Calculated properties

crystal & space group & system & method & remark & result \\
\hline
Co2Hf3Ge4 & C2/m & Si substituting for Ge (3-fold site), 1 in 16 & DFT-r2SCAN & - & spin polarisation near the Fermi level -7.77 %; largest spin moment on one atom 0.903 μB \\
CoGe & Pnma & (100) surface, film thickness 5.4 Å & DFT-r2SCAN & - & spin polarisation near the Fermi level -18.01 %; largest spin moment on one atom 1.598 μB \\
BrClCo$_2$Te$_2$ & Pmm2 & neutral point defect Te$_\text{Co}$ (next to 2 Br and 4 Te), supercell of 24 atoms & r²SCAN+rVV10 & - & spin polarisation near the Fermi level -7.92 %; largest spin moment on one atom 0.491 μB \\
B$_2$Fe$_2$N$_3$Y$_3$ & I4/mmm & (100) surface, film thickness 3.4 Å & DFT-PBEsol & doubtful & spin polarisation near the Fermi level -24.57 % \\
Co8Al & I4/mmm & (001) surface, 3.5 Å film & DFT-r2SCAN & doubtful & spin polarisation near the Fermi level -43.71 % \\
BiF$_6$Ni & R$\bar{3}$ & point defect Cd$_\text{Ni}$, sublattice concentration 1/4 & r²SCAN+rVV10 & doubtful & spin polarisation near the Fermi level 16.62 % \\
orthorhombic CuO$_2$Sr & - & point defect Mn$_\text{Cu}$, sublattice concentration 1/8 & DFT-r2SCAN & doubtful & spin polarisation near the Fermi level 18.72 %; net spin moment of the cell 3.974 μB \\
Ni$_4$SnU & F$\bar{4}$3m & point defect Pb$_\text{Sn}$, sublattice concentration 1/4 & DFT-PBEsol & - & spin polarisation near the Fermi level 45.28 %; largest spin moment on one atom 1.035 μB \\